Calculated properties

tetragonal Sn4Pd3RhBa2 (No. 115) / r2SCAN meta-GGA / orbital-resolved DOS at EF for Ba 5d (eV⁻¹ per Ba atom) 0.50 / orbital-resolved DOS at EF for Rh 4d (eV⁻¹ per Rh atom) 0.85 / orbital-resolved DOS at EF for Pd 4d (eV⁻¹ per Pd atom) 0.27 / orbital-resolved DOS at EF for Sn 5s (eV⁻¹ per Sn atom) 0.054 / orbital-resolved DOS at EF for Sn 5p (eV⁻¹ per Sn atom) 0.61
monoclinic Al2Pt4Nb3 (No. 12) / r2SCAN meta-GGA / orbital-resolved DOS at EF for Nb 4d (eV⁻¹ per Nb atom) 0.63 / orbital-resolved DOS at EF for Pt 5d (eV⁻¹ per Pt atom) 0.16 / orbital-resolved DOS at EF for Al 3p (eV⁻¹ per Al atom) 0.14
LaAg12 (I4/mmm) / r2SCAN meta-GGA / orbital-resolved DOS at EF for La 5d (eV⁻¹ per La atom) 1.00 / orbital-resolved DOS at EF for La 4f (eV⁻¹ per La atom) 0.11 / orbital-resolved DOS at EF for Ag 4d (eV⁻¹ per Ag atom) 0.038
monoclinic IrPuCsO6 (No. 12) / r2SCAN+U / orbital-resolved DOS at EF for Pu 6d (eV⁻¹ per Pu atom) 0.012 / orbital-resolved DOS at EF for Pu 5f (eV⁻¹ per Pu atom) 0.15 / orbital-resolved DOS at EF for Ir 5d (eV⁻¹ per Ir atom) 0.37 / orbital-resolved DOS at EF for O 2p (eV⁻¹ per O atom) 0.085
monoclinic Ir2Zr3Y2 (No. 12) / r2SCAN meta-GGA / orbital-resolved DOS at EF for Y 4d (eV⁻¹ per Y atom) 1.07 / orbital-resolved DOS at EF for Zr 4d (eV⁻¹ per Zr atom) 1.04 / orbital-resolved DOS at EF for Ir 5d (eV⁻¹ per Ir atom) 0.25
rhombohedral Pt7Ca3B2 (No. 166) / r2SCAN meta-GGA / orbital-resolved DOS at EF for Ca 3d (eV⁻¹ per Ca atom) 0.12 / orbital-resolved DOS at EF for Pt 5d (eV⁻¹ per Pt atom) 0.13 / orbital-resolved DOS at EF for B 2p (eV⁻¹ per B atom) 0.16
tetragonal Ga2In2Ba (No. 139) / r2SCAN meta-GGA / orbital-resolved DOS at EF for Ba 5d (eV⁻¹ per Ba atom) 0.26 / orbital-resolved DOS at EF for In 5s (eV⁻¹ per In atom) 0.020 / orbital-resolved DOS at EF for In 5p (eV⁻¹ per In atom) 0.27 / orbital-resolved DOS at EF for Ga 4s (eV⁻¹ per Ga atom) 0.091 / orbital-resolved DOS at EF for Ga 4p (eV⁻¹ per Ga atom) 0.32
orthorhombic IrCoSi (No. 62) / r2SCAN meta-GGA / orbital-resolved DOS at EF for Co 3d (eV⁻¹ per Co atom) 0.71 / orbital-resolved DOS at EF for Ir 5d (eV⁻¹ per Ir atom) 0.38 / orbital-resolved DOS at EF for Si 3p (eV⁻¹ per Si atom) 0.16
tetragonal ZnRhCaSi2 (No. 119) / r2SCAN meta-GGA / orbital-resolved DOS at EF for Ca 3d (eV⁻¹ per Ca atom) 0.40 / orbital-resolved DOS at EF for Rh 4d (eV⁻¹ per Rh atom) 0.83 / orbital-resolved DOS at EF for Zn 3d (eV⁻¹ per Zn atom) 0.026 / orbital-resolved DOS at EF for Si 3p (eV⁻¹ per Si atom) 0.44
orthorhombic FeHfSc2 (No. 63) / r2SCAN meta-GGA / orbital-resolved DOS at EF for Sc 3d (eV⁻¹ per Sc atom) 0.59 / orbital-resolved DOS at EF for Hf 5d (eV⁻¹ per Hf atom) 1.06 / orbital-resolved DOS at EF for Fe 3d (eV⁻¹ per Fe atom) 0.41
tetragonal Ir3Ti5 (No. 123) / r2SCAN meta-GGA / orbital-resolved DOS at EF for Ti 3d (eV⁻¹ per Ti atom) 0.52 / orbital-resolved DOS at EF for Ir 5d (eV⁻¹ per Ir atom) 0.43
orthorhombic Ga3Cu2Sc3 (No. 63) / r2SCAN meta-GGA / orbital-resolved DOS at EF for Sc 3d (eV⁻¹ per Sc atom) 0.71 / orbital-resolved DOS at EF for Cu 3d (eV⁻¹ per Cu atom) 0.10 / orbital-resolved DOS at EF for Ga 4s (eV⁻¹ per Ga atom) 0.018 / orbital-resolved DOS at EF for Ga 4p (eV⁻¹ per Ga atom) 0.34